Crystal, System, Theory, Remark, Result
hydroxylated wz-ZnO(0001) with 5.6 OH per nm² in bridging positions, "band of the bend of OH bonded to Hf and Zn (the lower in wavenumber of 2 such; one mode per cell) at the reacting site after the step O-H* + HfCl4 → O-HfCl3* + HCl, cell area 1.1 nm²", r2SCAN+rVV10, such values missed their lab check in r2SCAN+rVV10; the slab has an unscreened polarization field; the product may have lower forms, harmonic wavenumber 1180 cm-1; harmonic frequency with H replaced by D 855 cm-1
gaseous Si(nBu)Cl3, name: butyltrichlorosilane, binary-encounter-Bethe (BEB) theory on G0W0 levels//ωB97X-D3(BJ), this method missed its lab check, maximum total ionisation cross section by electron impact 24.2 Å²